{"formula": "Cs2NiF6", "sg": "Fm-3m", "xc": "PET-OMat-S (machine-learned potential)", "V/N [Å³ per atom]": 20.6}
{"formula": "HfN", "sg": "F-43m", "xc": "r2SCAN", "shear sound speed (polycrystalline) [km s⁻¹]": 2.914, "θ_D from elastic constants [K]": 396.2, "expt.": "HfN (B1, Fm-3m): Debye temperature = 421 K (calorimetric, computed per mole of metal atoms, not per mole of all atoms, low-temperature specific heat)"}
{"formula": "C5H5Br2N", "sg": "Pca21", "case": "at 3 GPa", "xc": "r2SCAN+D3(BJ)", "longest N–neighbour distance in the first coordination sphere [Å]": 1.058, "relative volume variation [%]": -13.41}
{"formula": "MnRh2In", "sg": "P4/mmm", "case": "-1% biaxial strain in the (001) plane", "xc": "optB86b-vdW", "mean density of states in a window of roughly ±0.2 eV centred on E_F [states/eV per atom]": 0.618, "mean magnitude of the group velocity on the Fermi surface [10⁵ m/s]": 2.532, "spin polarization around the Fermi energy [%]": 70.61, "max. atomic spin moment m_s [μ_B]": 3.495, "elastic strain energy [meV atom⁻¹]": 2.246, "mean in-plane stress σ_∥ (positive = tensile) [GPa]": -2.361}
{"formula": "Ga₃AlBAs₅", "sg": "#160", "xc": "LDA", "remark": "doubtful: the gap is so narrow that the bands may be crossed or inverted", "theoretical band-gap energy [eV]": 0.12}
{"formula": "La₄CoBi₂", "sg": "#139", "xc": "r2SCAN", "formation energy [eV atom⁻¹]": -0.79}
{"formula": "carbon dioxide phase III", "xc": "r2SCAN+D3(BJ)", "effective mass of electrons [m_0]": 0.71}
{"formula": "VTaS₄", "sg": "#30", "xc": "r2SCAN", "mean density of states in a window of roughly ±0.4 eV centred on E_F [states/eV per atom]": 0.647, "energy relative to the P2/c ordering [meV atom⁻¹]": 1.466}
{"formula": "Sc₃Fe₂Co₆Ni", "sg": "#166", "xc": "PBEsol+DMFT", "maximum long-time d-shell magnetic moment in the paramagnetic phase [μ_B]": 1.333, "largest instantaneous d-shell magnetic moment [μ_B]": 2.136, "quasiparticle mass enhancement": 2.100}
{"formula": "Sr2SnTe3", "sg": "P-3m1", "xc": "GW (G0W0 from r2SCAN)", "theoretical band-gap energy [eV]": 2.14}
{"formula": "ZnSe (zinc selenide)", "sg": "#194", "xc": "rSCAN", "remark": "doubtful: it includes the strain energy of another functional's geometry", "energy relative to the rock-salt phase [meV atom⁻¹]": 11.61}
{"formula": "MgCdY₆Zn₄", "sg": "#123", "xc": "MS-PBEl", "mean density of states in a window of roughly ±0.4 eV centred on E_F [states/eV per atom]": 0.812}